First-principles data

amorphous SiO2 with 4.1 OH/nm², reaction O-H* + SiMe3(NMe2) → O-SiMe3* + HNMe2 (SiMe3(NMe2) = (dimethylamino)trimethylsilane), cell footprint 1.45 nm², gas pressure set to 10 Pa | transition-state theory on r2SCAN+rVV10 (remark: this method missed its lab check on sticking probabilities; one patch of a glass that a learned potential made; the saddle may be that of another motion; the slab has a lower form) | Arrhenius activation energy of the reaction from the adsorbed state at 250 °C 0.64 eV | log10 of the pre-exponential factor for the reaction from the adsorbed state in s⁻¹ at 250 °C 11.3 | log10(k/s⁻¹) from the adsorbed state at 250 °C 5.2 | common logarithm of the rate coefficient for the reverse process (per second) at 250 °C 0.7 | log10 of the reaction probability at 250 °C -3.6